DFT results

Within DFT-PBEsol, Y2Si3O3N4 (P-421m) is found to have a ⟨γ⟩_Wulff of 1.73 J/m2, a flatness of the Wulff polyhedron of 1.28, an elongation of the Wulff shape of 1, a sphericity of the Wulff shape of 0.93 and a formation energy E_f of 5 nm NPs of -2.030 eV per atom.

ScHf3Pt4Sn4 (P-43m) was studied in DFT-r2SCAN, where its heat of formation equals -1.09 eV per atom.